Calculated properties

formula; space group; system; functional; remark; result
(101̄0)-oriented HfIrIn surface; P6̄2m, #189; 15.5 Å thin film; HSE; -; calculated bandgap 0.0 eV
Ba₂V₂O₇; P1̄, #2; titanium atom occupying a vanadium lattice site (Ti(V)) (5-fold site), 1 out of 8; HSE; -; "lattice parameter a 7.141 Å; b-axis lattice constant 7.410 Å; c-axis lattice parameter 7.628 Å; mean dopant-site bond length (CN = 5) 1.894 Å; volume change per atom 0.554 %"
(100)-oriented YRu₂CP surface; Cmcm, #63; 3.7 Å thin film; GGA-PBEsol; -; density of states within about 0.2 eV of the Fermi energy 0.524 states/eV per atom
ordered Ge₁.₅Si₃.₅C; P3m1, #156; neutral vacancy on the silicon sublattice (V(Si)) (site 7 of 7), 48-atom supercell; GGA-PBEsol; -; density of states within about 0.4 eV of the Fermi energy 0.167 states/eV per atom
(100)-oriented CdSbP surface; C2, #5; 4.4 Å thin film; GGA-PBEsol; -; surface formation energy 0.4 J/m^2
In5Sn6; C2/m; -; MACE-MPA-0 (machine-learned potential); doubtful: it relaxed to a cell whose proportions differ from the given one's by over 8%; volume per atom 28 A^3/atom
(101̄1)-oriented Ni₂AgSn₄ surface; R3̄m, #166; 10.9 Å thin film; HSE; -; density of states within about 0.2 eV of the Fermi energy 0.324 states/eV per atom
TaAt₄; C2/m, #12; -; rVV10; -; E_form -0.4 eV per atom
Ta4Pt5Zn; P4/mmm; Pd substituting for Pt (site 1 of 3), 4% Pd; GGA-PBEsol; -; density of states within about 0.4 eV of the Fermi energy 0.523 states/eV per atom
Nb₂C; Pnma, #62; tantalum atom occupying a niobium lattice site (Ta(Nb)) (site 2 of 2), 1 out of 16; r2SCAN+SOC; -; density of states within about 0.4 eV of the Fermi energy 0.358 states/eV per atom
(110)-oriented Mg₂PdBi surface; P4/mmm, #123; 7.0 Å thin film; DFT-LDA; -; density of states within about 0.2 eV of the Fermi energy 0.286 states/eV per atom
Ca3YHf2As6; C2/m; -; rMS-RPBEl; -; density of states within about 0.4 eV of the Fermi energy 0.273 states/eV per atom